Calculated properties

According to HSE06, Ga on As's site next to Ga on As's site in zinc-blende GaAs in F-43m (charge 0, spin 1, about Cs symmetry, nucleus: Ga with 4 Ga at 2.40 to 2.57 Å, part of the defect and with the most spin, mean of 2 alike) (remark: the ground state is unsure) has a net unpaired spin inside the atomic Voronoi polyhedron of 0.249 electrons, a PAW-sphere s spin population of the atom of -0.001 electrons, an integrated p spin density inside the atomic PAW sphere of 0.205 electrons and a d-projected spin magnetization within the atom's PAW sphere of 0.011 electrons.

According to PBEsol on HSE06 geometries, Y on Zr's site in HfZrO4 in Pc (polar orthorhombic phase, Hf and Zr in alternate (001) planes, charge 0, spin 1/2, about C1 symmetry, nucleus: Y with 7 O at 2.15 to 2.38 Å, part of the defect, 2.38 Å from the atom with the most spin) (remark: a lower, rearranged state exists) has a net unpaired spin inside the atomic Voronoi polyhedron of -0.002 electrons.

According to PBEsol on HSE06 geometries, a H–La defect pair (H_i–La_Hf) in o-hafnium oxide in Pca21, no. 29 (charge +1, spin 1/2, about C1 symmetry, nucleus: Hf with 7 O at 2.02 to 2.26 Å, 4.02 Å from the atom with the most spin) (remark: a lower, rearranged state exists; the electron may be partly the host's own) has a net unpaired spin inside the atomic Voronoi polyhedron of 0.007 electrons.

According to HSE06, a substitutional Pt impurity at the Sn site in rutile tin dioxide in P42/mnm, no. 136 (charge +1, spin 1/2, about D2h symmetry, nucleus: Sn with 6 O at 2.05 to 2.16 Å, 3.73 Å from the atom with the most spin, mean of 4 alike) has a net unpaired spin inside the atomic Voronoi polyhedron of -0.002 electrons, a PAW-sphere s spin population of the atom of -0.001 electrons and an integrated p spin density inside the atomic PAW sphere of -0.002 electrons.

At the r2SCAN on HSE06 geometries level, a substitutional Pd impurity at the Si site in 4H-silicon carbide (4H polytype, charge 0, spin 1, on the hexagonal site of Si, about Cs symmetry, nucleus: C with 3 Si at 1.86 to 1.89 Å and 1 Pd at 2.03 Å, 2.03 Å from the atom with the most spin, mean of 2 alike) (remark: the ground state is unsure) shows a net unpaired spin inside the atomic Voronoi polyhedron of 0.128 electrons.

According to DD-PBE0 on HSE06 geometries, a Fe substitutional in diamond-cubic germanium (at the measured lattice, charge -2, spin 2, about D2d symmetry, nucleus: Ge with 4 Ge at 2.44 to 2.45 Å, 7.99 Å from the atom with the most spin, mean of 4 alike) has a net unpaired spin inside the atomic Voronoi polyhedron of 0.006 electrons.

At the PBEsol on HSE06 geometries level, a vanadium substitutional in carbon in Fd-3m, no. 227 (charge 0, spin 1/2, about D2d symmetry, nucleus: V with 12 C at 1.81 to 2.58 Å, part of the defect and with the most spin) (remark: not a gapped ground state in this method) shows a net unpaired spin inside the atomic Voronoi polyhedron of 0.840 electrons.

According to r2SCAN on HSE06 geometries, a vacancy of P next to interstitial H in zinc-blende GaP in F-43m (charge +1, spin 1/2, about Cs symmetry, nucleus: Ga with 3 P at 2.34 to 2.37 Å, with the most spin) (remark: this charge is never the stable one) has a net unpaired spin inside the atomic Voronoi polyhedron of 0.324 electrons.

At the HSE06 level, a substitutional W impurity at the Ti site in tetragonal strontium titanate in I4/mcm, no. 140 (charge +1, spin 1/2, about C1 symmetry, nucleus: Ti with 6 O at 1.88 to 2.02 Å, 3.92 Å from the atom with the most spin) (remark: some of the distortion may be the host's own) shows a net unpaired spin inside the atomic Voronoi polyhedron of 0.081 electrons, a PAW-sphere s spin population of the atom of 0.001 electrons, an integrated p spin density inside the atomic PAW sphere of 0.001 electrons and a d-projected spin magnetization within the atom's PAW sphere of 0.080 electrons.

According to r2SCAN on HSE06 geometries, a substitutional Au impurity at the Al site in sapphire (alumina) (charge -1, spin 1/2, about C1 symmetry, nucleus: O with 3 Al at 1.81 to 1.93 Å and 1 Au at 2.05 Å, 2.05 Å from the atom with the most spin) has a net unpaired spin inside the atomic Voronoi polyhedron of 0.114 electrons.

According to DD-PBE0 on HSE06 geometries, a substitutional vanadium impurity at the Al site in wurtzite aluminum nitride in P63mc, no. 186 (charge +1, spin 1/2, about Cs symmetry, nucleus: V with 4 N at 1.87 to 1.91 Å, part of the defect and with the most spin) (remark: sensitive to the k-mesh) has a net unpaired spin inside the atomic Voronoi polyhedron of 0.964 electrons.

According to PBEsol on HSE06 geometries, a substitutional Co impurity at the Hf site in zircon-type hafnium silicate (charge -1, spin 2, about C2v symmetry, nucleus: Co with 6 O at 2.03 to 2.12 Å, part of the defect and with the most spin) has a net unpaired spin inside the atomic Voronoi polyhedron of 3.011 electrons.

At the DD-PBE0 on HSE06 geometries level, a vacancy–Nb defect pair (V_O–Nb_Zr) in monoclinic zirconia in P21/c, no. 14 (charge 0, spin 1/2, on the O site with 4 Zr at a mean 2.21 Å, about C1 symmetry, nucleus: Zr with 6 O at 2.03 to 2.31 Å, 3.35 Å from the atom with the most spin) shows a net unpaired spin inside the atomic Voronoi polyhedron of 0.000 electrons.

According to DD-PBE0 on HSE06 geometries, interstitial H next to interstitial H in cubic Y2O3 in Ia-3 (charge -1, spin 1/2, about C3 symmetry, nucleus: Y with 6 O at 2.27 to 2.31 Å, 4.36 Å from the atom with the most spin, mean of 3 alike) (remark: this charge is never the stable one) has a net unpaired spin inside the atomic Voronoi polyhedron of 0.002 electrons.

At the PBEsol on HSE06 geometries level, a Zr–F defect pair (Zr_La–F_O) in hexagonal lanthanum oxide in P-3m1, no. 164 (charge +1, spin 1/2, on the O site with 6 La at a mean 2.73 Å, about C1 symmetry, nucleus: La with 7 O at 2.37 to 2.97 Å, 3.57 Å from the atom with the most spin) shows a net unpaired spin inside the atomic Voronoi polyhedron of 0.071 electrons.

At the r2SCAN on HSE06 geometries level, an Ag substitutional in silicon-I (charge +1, spin 1, about Cs symmetry, nucleus: Si with 4 Si at 2.35 to 2.36 Å, 3.75 Å from the atom with the most spin, mean of 2 alike) (remark: the ground state is unsure) shows a net unpaired spin inside the atomic Voronoi polyhedron of 0.036 electrons.

At the HSE06 level, Co on Si's site in Si2N2O in Cmc21 (charge -1, spin 2, about C1 symmetry, nucleus: Si with 1 O at 1.59 Å and 3 N at 1.73 to 1.74 Å, 3.16 Å from the atom with the most spin) shows a net unpaired spin inside the atomic Voronoi polyhedron of 0.012 electrons, a PAW-sphere s spin population of the atom of 0.003 electrons, an integrated p spin density inside the atomic PAW sphere of 0.006 electrons and a d-projected spin magnetization within the atom's PAW sphere of 0.006 electrons.

According to HSE06, a Ti–Al defect pair (Ti_Ga–Al_Ga) in β-gallium oxide in C2/m, no. 12 (charge 0, spin 1/2, on the Ga site with 6 O at a mean 2.00 Å and the Ga site with 6 O at a mean 2.00 Å, about C1 symmetry, nucleus: Ga with 4 O at 1.83 to 1.87 Å, 3.29 Å from the atom with the most spin) has a net unpaired spin inside the atomic Voronoi polyhedron of 0.003 electrons, a PAW-sphere s spin population of the atom of 0.002 electrons and an integrated p spin density inside the atomic PAW sphere of 0.002 electrons.

At the DD-PBE0 on HSE06 geometries level, a Sn–Ge defect pair (Sn_Si–Ge_Si) in quartz (silica) in P3221, no. 154 (charge -1, spin 1/2, about C1 symmetry, nucleus: Sn with 4 O at 1.97 to 2.08 Å, part of the defect and with the most spin) (remark: a lower, rearranged state exists) shows a net unpaired spin inside the atomic Voronoi polyhedron of 0.428 electrons.

At the PBEsol on HSE06 geometries level, Si on In's site next to a vacancy of P in zinc-blende InP in F-43m (charge +1, spin 1/2, about Cs symmetry, nucleus: Si with 3 P at 2.28 Å, part of the defect and with the most spin) shows a net unpaired spin inside the atomic Voronoi polyhedron of 0.436 electrons.

At the r2SCAN on HSE06 geometries level, N on O's site next to Zn on In's site in bixbyite In2O3 in Ia-3 (charge -1, spin 1/2, on the In site with 6 O at a mean 2.19 Å, about C1 symmetry, nucleus: In with 1 N at 2.16 Å and 5 O at 2.18 to 2.24 Å, 2.16 Å from the atom with the most spin) shows a net unpaired spin inside the atomic Voronoi polyhedron of -0.005 electrons.